Crystal & Symmetry & System & Theory & Remark & Electron effective mass m* [m_0] \\
\hline
C₉H₈ClNO₃ & P1̄, No. 2 & - & r²SCAN+D3(BJ) & - & 3.59 \\
C₈H₆N₂O₂Se₄ & P1̄, No. 2 & under biaxial strain of +1.6% in the (100) plane & HSE06+D3(BJ) & doubtful & 0.87 \\
AuAlSiSe₄ & I4̄, No. 82 & - & TASK & - & 0.23 \\
LiNbO3-type magnesium titanium trioxide & R3c, No. 161 & under biaxial strain of -2% in the (0001) plane & GGA-PBEsol & - & 1.76 \\